Hg₂Cd₄TeSSe₄ [Cm] was studied in HSE03, where its hole mass (harmonic mean over directions) equals 0.156 m_e and its energy of mixing from HgCd2SSe2 and HgCd2TeSe2 in the P3m1 structure equals 1.378 meV/atom.
Within HLE17, LaSb2O4Br [P4/mmm] is found to have a calculated smallest direct gap of 2.164 eV.
L12 Pd₃Sn [Pm-3m] was studied in rev-vdW-DF2 (remark: without LO-TO splitting), where its highest zone-center phonon equals 193 cm-1.
Within DFT (r2SCAN), In3AlAs2Sb2 [Pmm2] (remark: without LO-TO splitting) is found to have a highest zone-center phonon of 324 cm-1.